Simulation summary

We ran DFT (r2SCAN) on the (100) Mn2FeIr5 surface (space group Amm2, No. 38) (slab: large) and found that its adsorption energy of N by r2SCAN is -0.36 eV, its adsorption energy of O by r2SCAN is -0.43 eV and its adsorption energy of N less that of O by r2SCAN is 0.07 eV. When cupric sulfide (space group R-3m, No. 166) is calculated with DFT (r2SCAN), the energy of formation is -0.2 eV/atom. When CuS (hexagonal, P63/mmc) is measured, the formation enthalpy is -53 kJ/mol. We ran DFT (r2SCAN) on Sc6Pd6CuAl16 (space group Immm, No. 71) and found that its volume is 16 Å³/atom. When Mg2CdS3 (space group Cmc21, No. 36) is calculated with DFT (r2SCAN), the shear modulus is 19 GPa and the Young's modulus is 53 GPa. We ran DFT (r2SCAN) on Hf16Ni31HgAl16 (space group I-43m, No. 217) and found that its density is 9.86 g/cm³, its cohesive energy is 5.35 eV/atom and its states at Fermi level is 0.687 per eV per atom. We ran r²SCAN+rVV10 on Mg2ZnTeO6 (space group Pna21, No. 33) and found that its bulk modulus is 144 GPa. When the (100) surface of Be8BCl3F16 (space group Pmm2) is calculated with DFT (r2SCAN), the surface energy is 0.0 J/m2. When K40Cu7GaO16Se8 (space group Imm2, No. 44) is calculated with HSEsol, the computed band gap is 2.0 eV. When a Na_Ca center in Ba4Sr4Ca4H5F19 (space group P-42m, No. 111) is calculated with the study of a defect (r²SCAN, against HSE06's band edges), the dopant's formation energy in mid-gap is 1.43 eV. When lithium gallium oxide (space group Fd-3m, No. 227) is calculated with DFT (r2SCAN), the energy of formation is -2.2 eV/atom. We ran DFT (r2SCAN) on Ti6CuHgC3Bi (space group R3m) and found that its density is 7.61 g/cm³, its energy above competing phases is 102 meV/atom, its cohesive energy is 5.36 eV/atom and its states at Fermi level is 0.55 per eV per atom. When the (0001) TiVMo surface (space group P3m1, No. 156) is calculated with DFT (r2SCAN), the surface energy is 2.4 J/m2.